Computed values

According to r²SCAN+rVV10, BiGdO2Br2 (space group P4mm, tetragonal) has an energy of formation of -2.25 eV per atom.

At the GGA-PBE level, Pd2SrGe2 (space group I4/mmm, tetragonal) shows an energy of formation of -0.71 eV per atom.

According to GGA-PBE, Sn2V3Nb3 (space group R32, rhombohedral) has an energy of formation of -0.09 eV per atom.

According to r²SCAN, PbIn8Au3 (space group Pm-3m, cubic) has an energy of formation of -0.19 eV per atom.

According to r²SCAN, MoScN2 (space group P63/mmc, hexagonal) has an energy of formation of -1.23 eV per atom.

According to r²SCAN, Zn3Si2S7 (space group P1, triclinic) has an energy of formation of -0.83 eV per atom.

According to r²SCAN, OsMn (space group Pm-3m, cubic) has an energy of formation of -0.05 eV per atom.

At the r²SCAN+rVV10 level, Cd2AgCsTe3 (space group P42/mmc, tetragonal) shows an energy of formation of -0.59 eV per atom.

At the r²SCAN level, MoGdBa2O6 (space group I4/m, tetragonal) shows an energy of formation of -3.02 eV per atom.

According to r²SCAN+U, Ni2K5F12 (space group R-3m, rhombohedral) has an energy of formation of -2.51 eV per atom.

At the r²SCAN+D4 level, AuAgPS3 (space group C2, monoclinic) shows an energy of formation of -0.22 eV per atom.

According to r²SCAN+rVV10, AuHgI3 (space group Cc, monoclinic) has an energy of formation of -0.17 eV per atom.

According to HSE, YTlS2 (space group P63/mmc, hexagonal) has an energy of formation of -1.66 eV per atom.

According to rev-vdW-DF2, PtSnBr6 (space group R-3) has an energy of formation of -0.42 eV per atom.

At the r²SCAN+U+rVV10 level, CoO3H3 (space group P1, triclinic) shows an energy of formation of -1.12 eV per atom. Experimentally, CoO3H3 (phase not stated) has a formation enthalpy of -174.6 kcal/mol, or -1.082 eV/atom (298 K).

According to r²SCAN, Ta3Ti2N6 (space group C2/m, monoclinic) has an energy of formation of -1.51 eV per atom.

At the GGA-PBE level, alpha-GeTe (space group R3m) shows an energy of formation of -0.09 eV per atom. When it is measured, the formation enthalpy is -7.8 kcal/mol (298 K).

At the PBE+U level, Mn3VO4 (space group Pm-3m) shows an energy of formation of -2.00 eV per atom.

According to r²SCAN, Ni2Co2YLi (space group Imm2, orthorhombic) has an energy of formation of -0.13 eV per atom.

At the r²SCAN+U level, Sr2FeRuO6 (space group R-3) shows an energy of formation of -2.29 eV per atom.

According to GGA-PBE, AlIrMn (space group I-4m2, tetragonal) has an energy of formation of -0.27 eV per atom.

According to GGA-PBE, In3LuCl6 (space group R3, rhombohedral) has an energy of formation of -1.44 eV per atom.

At the r²SCAN+rVV10 level, U2PbO4Cl4 (space group P21/m, monoclinic) shows an energy of formation of -2.63 eV per atom.

According to GGA-PBE, Fe2NaF5 (space group P21/m, monoclinic) has an energy of formation of -2.09 eV per atom.